DFT results

CoPt2Pd2 (I4/mmm) by optPBE-vdW → net magnetic moment μ 0.61 μ_B/atom
AgAu5In4Sb4 (P-1) by revTPSS → density of states within about 0.4 eV of the Fermi energy 0.383 states/eV per atom
indium gallium sulfide (InGaS2) (P3m1, #156), on the lattice of InGaSe2 by TASK → CBM effective mass 0.29 m0
BrF2Na (R-3m, #166), at 10 GPa by SCAN+rVV10 → CBM effective mass 0.73 m0
calcium lanthanum copper silicide (CaLaCu2Si4) (Amm2, #38) by PET-OMat-S (machine-learned potential) → lowest Γ-point phonon frequency excluding acoustic modes (imaginary reported as negative) -26.92 cm⁻¹
Ta-V-W compound Ta2V3W (R-3m, #166), +2% biaxial strain in the (11-20) plane by LDA → E(ε) − E(0) 11.93 meV/atom, mean in-plane stress (negative in compression) 6.329 GPa
Nb-Re compound Nb8Re (I4/mmm, #139) by r2SCAN → density of states within about 0.2 eV of the Fermi energy 1.088 states/eV per atom, polycrystalline shear modulus in the Voigt-Reuss-Hill approximation 27.58 GPa, Young's modulus (Voigt–Reuss–Hill average) 78.99 GPa, elastic constant C11 277.5 GPa, elastic constant C12 134.5 GPa, elastic constant C13 159.6 GPa
magnesium lanthanum oxide (MgLa2O4) (Cmce, #64), on the lattice of MgIn2O4 by DD-RSH-CAM → calculated electronic band gap 5.47 eV
CaO6SeSn (P312, #149) by r2SCAN → CBM effective mass 0.48 m0
Cd5OTe4 (I-4m2, #119), -3.6% uniaxial strain along [001] by evGW0@PBEsol → calculated electronic band gap 1.08 eV
lanthanum lead tin oxide (La2PbSnO6) (R3, #146) by HSE06 → photon energy at which the absorption coefficient reaches 10 μm⁻¹ 4.252 eV, reflectance at 589 nm 12.38 %, n at 589 nm 2.086, extinction coefficient k at 589 nm 0.000, n at 193 nm 2.304, extinction coefficient k at 193 nm 0.759
FNa3Te (Pm-3m, #221), +1.5% biaxial strain in the (001) plane by r2SCAN → cell volume per atom 20.7 Å³ per atom